C6H8Cl2O4Pb2 (space group P2_1/c)
functional: r2SCAN+rVV10
modulus of elasticity in shear: 13.5 GPa
modulus of elasticity: 35.8 GPa
ν: 0.33
density: 4.26 g/cm^3
K: 31.2 GPa
universal elastic anisotropy (AU): 1.9

Mn2Na2O3 (space group P4_32_12)
functional: r2SCAN+U
modulus of elasticity in shear: 26.2 GPa
modulus of elasticity: 70.2 GPa
ν: 0.34
density: 3.59 g/cm^3
K: 72.8 GPa
universal elastic anisotropy (AU): 0.41

SrZnBi2 (space group I4/mmm)
functional: r2SCAN+rVV10
modulus of elasticity in shear: 22.8 GPa
modulus of elasticity: 57.4 GPa
ν: 0.26
density: 8.10 g/cm^3
K: 36.9 GPa
universal elastic anisotropy (AU): 0.78

alpha-PbO2-type F2Mn
functional: r2SCAN+U
modulus of elasticity in shear: 25.4 GPa
modulus of elasticity: 68.9 GPa
ν: 0.36
density: 3.99 g/cm^3
K: 79.7 GPa
universal elastic anisotropy (AU): 1.1
experiment: density 3.99 g/cm³ (orthorhombic high-pressure phase (II), X-ray density, X-ray diffraction); F2Mn (rutile, P42/mnm): shear modulus 29.99 GPa (293 K, Hill average of single-crystal constants, pulse ultrasonic), Poisson's ratio 0.346 (298 K, Hill average from single-crystal elastic constants, ultrasonic pulse), bulk modulus 88.47 GPa (300 K, isothermal, Hill average of single-crystal constants, pulse ultrasonic)